Calculated properties

Calculations on a sheet of 1T-SnSe2 (P-3m1) (2 layers) with PBEsol+D3(BJ) yield a cleavage energy Ecl of 0.67 J/m2.

With rVV10, we obtain for a 2D form of ordered Sn0.5Ge0.5Bi2Te4 (P-1) (number of layers: 1) a cleavage energy Ecl of 0.41 J/m2.

With PBE+D3(BJ), we obtain for a 2D form of ordered W0.5Mo0.5S2 (Pmmn) (number of layers: 1) a cleavage energy Ecl of 0.54 J/m2.

With SevenNet-0+D3(BJ) (machine-learned potential), we obtain for a 2D form of gamma-InSe (number of layers: 1) a cleavage energy Ecl of 0.28 J/m2.

Calculations on a 2D form of GeBi2Te4 (R-3m) (number of layers: 1) with optB86b-vdW yield a cleavage energy Ecl of 0.37 J/m2.

Calculations on a 2D form of Hf2ZrSe6 (R-3) (number of layers: 1) with PBE+D3(BJ) yield a cleavage energy Ecl of 0.43 J/m2.

Calculations on a 2D form of PbSn3O4 (P4mm) (number of layers: 1) with PBE+D3(BJ) yield a cleavage energy Ecl of 0.52 J/m2.

With r²SCAN+rVV10, we obtain for a 2D form of GeIn2Te4 (R3m) (number of layers: 1) a cleavage energy Ecl of 0.31 J/m2.

Calculations on a sheet of VAsO5 (Pmn21) (2 layers) with MACE-MPA-0+D3(BJ) (machine-learned potential) yield a cleavage energy Ecl of 0.33 J/m2.

Calculations on a sheet of GaSe (P-6m2) (3 layers) with DFT (LDA) yield a cleavage energy Ecl of 0.14 J/m2.

Calculations on a 2D form of LaYTe6 (Amm2) (2L) with DFT (LDA) (remark: doubtful) yield a cleavage energy Ecl of 0.13 J/m2.

Calculations on a sheet of MoTeSe (C2/m) (2 layers) with r²SCAN+D3(BJ) yield a cleavage energy Ecl of 0.43 J/m2.

Calculations on a 2D form of ScSbSTe2 (R3m) (3L) with PBE+D3(BJ) yield a cleavage energy Ecl of 0.89 J/m2.

Calculations on a 2D form of As2S3 (P-1) (2L) with PBEsol+D3(BJ) (remark: doubtful: it includes the strain energy of another functional's geometry) yield a cleavage energy Ecl of 0.65 J/m2.

Calculations on a 2D form of P-AuBr (5L) with PBE+D3(BJ) yield a cleavage energy Ecl of 0.31 J/m2.

Calculations on a sheet of beta-PbO (Pbcm) (2 layers) with PBE+D3(BJ) yield a cleavage energy Ecl of 0.41 J/m2.